Computed values

DD-r2SCAN predicts that substitutional nickel on the gallium site in gallium phosphide (GaP) (total spin moment of 3 μB in the 0 charge state and 2 μB in the -1 charge state) (remark: such values missed their lab check) has a spectral width of the emission at T = 0 K (e⁻ capture, initial q = 0) of 0.15 eV and a FWHM at 0 K of the luminescence from hole capture by a centre of charge -1 of 0.14 eV.
HISS gives the manganese–sulfur complex (Mn_{Ga}–S_{N}) in gallium nitride (GaN) (spin-polarized, total moment 4 μB at charge state +1 and 5 μB at charge state 0, not the lowest-energy structure but a metastable one at charge state +1) (remark: such values missed their lab check) a spectral width of the emission at T = 0 K (e⁻ capture, initial q = +1) of 0.52 eV.
r2SCAN predicts that the germanium–vacancy complex (Ge_{Al}–V_{N}) in aluminum nitride (AlN) (spin-polarized, total moment 0 μB at charge state 0 and 1 μB at charge state -1, not the lowest-energy structure but a metastable one at charge state 0) (remark: one charge is never the lowest (negative U); such values missed their lab check) has a FWHM at 0 K of the luminescence from hole capture by a centre of charge -1 of 0.52 eV.
HSE06 gives the tin–vacancy complex (Sn_{Ga}–V_{As}) in gallium arsenide (GaAs) (total spin moment of 0 μB in the +2 charge state and 1 μB in the +1 charge state) (remark: one charge is never the lowest (negative U); such values missed their lab check) a FWHM at 0 K of the luminescence from hole capture by a centre of charge +1 of 0.13 eV.
HISS gives the beryllium–chlorine complex (Be_{Si}–Cl_{C}) in 4H-silicon carbide (at the hexagonal C site and the quasi-cubic Si site, total magnetic moment 0 μB (charge +1) and 1 μB (charge 0), metastable state of charge +1) (remark: such values missed their lab check) a FWHM at 0 K of the luminescence from hole capture by a centre of charge 0 of 0.50 eV.
r2SCAN predicts that the oxygen–oxygen complex (O_{i}–O_{i}) in IGZO (InGaZnO4) (space group No. 10) (no cation disorder, net spin moment per supercell 1 μB in charge state -1 and 0 μB in charge state -2) (remark: one charge is never the lowest (negative U); the pair isn't bound at some charges; such values missed their lab check) has a FWHM at 0 K of the luminescence from hole capture by a centre of charge -2 of 0.34 eV.
HSE06 predicts that the sodium–vacancy complex (Na_{Zn}–V_{O}) in zinc oxide (ZnO) (total spin moment of 1 μB in the 0 charge state and 0 μB in the -1 charge state) (remark: one charge is never the lowest (negative U); such values missed their lab check) has a FWHM at 0 K of the luminescence from hole capture by a centre of charge -1 of 0.39 eV.
DD-r2SCAN gives C on Si's site next to F on O's site in α-quartz SiO2 (space group P3221) (net spin 0 μB at charge +1 and 1 μB at charge 0, in a metastable form at charge 0) (remark: such values missed their lab check) a spectral width of the emission at T = 0 K (e⁻ capture, initial q = +1) of 0.61 eV and a FWHM at 0 K of the luminescence from hole capture by a centre of charge 0 of 0.95 eV.
DD-r2SCAN gives Cu on Y's site in cubic Y2O3 (space group Ia-3) (on the Y site with 6 O neighbours at a mean 2.28 Å, net spin 2 μB at charge 0 and 1 μB at charge -1, in a metastable form at charge -1) (remark: the host also self-traps holes; such values missed their lab check) a FWHM at 0 K of the luminescence from hole capture by a centre of charge -1 of 0.48 eV.
r2SCAN gives the lanthanum–copper complex (La_{Hf}–Cu_{i}) in monoclinic hafnium oxide (space group No. 14) (total spin moment of 1 μB in the -1 charge state and 0 μB in the -2 charge state) (remark: one charge is never the lowest (negative U); the host also self-traps holes; such values missed their lab check) a FWHM at 0 K of the luminescence from hole capture by a centre of charge -2 of 0.49 eV.
HSE06 gives the gold–gallium complex (Au_{Si}–Ga_{Si}) in silicon (Si) (total spin moment of 2 μB in the 0 charge state and 1 μB in the -1 charge state) (remark: the spin is unsure; such values missed their lab check) a spectral width of the emission at T = 0 K (e⁻ capture, initial q = 0) of 0.10 eV and a FWHM at 0 K of the luminescence from hole capture by a centre of charge -1 of 0.11 eV.
HISS predicts that substitutional vanadium on the lanthanum site in A-lanthanum oxide (total spin moment of 0 μB in the +2 charge state and 1 μB in the +1 charge state) (remark: such values missed their lab check) has a spectral width of the emission at T = 0 K (e⁻ capture, initial q = +2) of 0.58 eV.
HSE06 gives sodium at a substitutional site in diamond (carbon) (total spin moment of 1 μB in the -2 charge state and 0 μB in the -3 charge state) (remark: an unsure charge correction; such values missed their lab check) a spectral width of the emission at T = 0 K (e⁻ capture, initial q = -2) of 0.16 eV and a FWHM at 0 K of the luminescence from hole capture by a centre of charge -3 of 0.15 eV.
DD-r2SCAN predicts that substitutional cobalt on the zinc site in cubic zinc sulfide (total spin moment of 3 μB in the 0 charge state and 2 μB in the -1 charge state) (remark: such values missed their lab check) has a spectral width of the emission at T = 0 K (e⁻ capture, initial q = 0) of 0.19 eV and a FWHM at 0 K of the luminescence from hole capture by a centre of charge -1 of 0.21 eV.
DD-r2SCAN predicts that the nitrogen–vacancy complex (N_{O}–V_{In}) in bixbyite indium oxide (space group No. 206) (on In bonded to 6 O at 2.19 Å on average, magnetization 1 μB per cell at charge +3 and 0 μB per cell at charge +2) (remark: it has rearranged away from the named sites; one charge is never the lowest (negative U); the same atoms are lower as another defect; such values missed their lab check) has a spectral width of the emission at T = 0 K (e⁻ capture, initial q = +3) of 0.48 eV.
HISS predicts that substitutional carbon on the oxygen site in alpha-alumina (space group No. 167) (total spin moment of 0 μB in the +4 charge state and 1 μB in the +3 charge state) (remark: it has rearranged away from the named sites; the same atoms are lower as another defect; an unsure charge correction; such values missed their lab check) has a spectral width of the emission at T = 0 K (e⁻ capture, initial q = +4) of 0.89 eV.
DD-r2SCAN gives the carbon–hafnium complex (C_{Si}–Hf_{Si}) in β-silicon nitride (total spin moment of 0 μB in the -2 charge state and 1 μB in the -3 charge state) (remark: it has rearranged away from the named sites; such values missed their lab check) a spectral width of the emission at T = 0 K (e⁻ capture, initial q = -2) of 0.60 eV and a FWHM at 0 K of the luminescence from hole capture by a centre of charge -3 of 0.65 eV.
HISS gives substitutional iron on the tin site in tetragonal rutile tin dioxide (total spin moment of 4 μB in the 0 charge state and 5 μB in the -1 charge state) (remark: such values missed their lab check) a spectral width of the emission at T = 0 K (e⁻ capture, initial q = 0) of 0.64 eV.
HSE06 predicts that substitutional carbon on the nitrogen site in h-boron nitride (space group No. 194) (total spin moment of 1 μB in the 0 charge state and 0 μB in the -1 charge state) (remark: such values missed their lab check) has a spectral width of the emission at T = 0 K (e⁻ capture, initial q = 0) of 0.55 eV and a FWHM at 0 K of the luminescence from hole capture by a centre of charge -1 of 0.55 eV.
HISS predicts that substitutional lanthanum on the hafnium site in HZO (HfZrO4) (space group No. 7) (total spin moment of 1 μB in the 0 charge state and 0 μB in the -1 charge state) (remark: the same atoms are lower as another defect; such values missed their lab check) has a spectral width of the emission at T = 0 K (e⁻ capture, initial q = 0) of 0.57 eV.
DD-r2SCAN predicts that substitutional carbon on the oxygen site in monoclinic zirconia (O site type: 3 × Zr at mean 2.09 Å, spin polarization 2 μB at q = +2 and 1 μB at q = +1, metastable minimum used for q = +1) (remark: one charge is never the lowest (negative U); the spin is unsure; the host also self-traps holes; such values missed their lab check) has a FWHM at 0 K of the luminescence from hole capture by a centre of charge +1 of 0.56 eV.
HSE06 predicts that substitutional vanadium on the germanium site in argutite (germanium dioxide) (total spin moment of 1 μB in the 0 charge state and 2 μB in the -1 charge state) (remark: such values missed their lab check) has a FWHM at 0 K of the luminescence from hole capture by a centre of charge -1 of 0.64 eV.
DD-r2SCAN predicts that Sb on Ga's site in zinc-blende GaSb (space group F-43m) (net spin 0 μB at charge +2 and 1 μB at charge +1) (remark: such values missed their lab check) has a spectral width of the emission at T = 0 K (e⁻ capture, initial q = +2) of 0.08 eV and a FWHM at 0 K of the luminescence from hole capture by a centre of charge +1 of 0.08 eV.
DD-r2SCAN gives copper at an interstitial site in zincblende SiGe (atomically ordered alloy, net magnetization 0 μB/cell (q = +1), 1 μB/cell (q = 0)) (remark: such values missed their lab check) a spectral width of the emission at T = 0 K (e⁻ capture, initial q = +1) of 0.05 eV and a FWHM at 0 K of the luminescence from hole capture by a centre of charge 0 of 0.06 eV.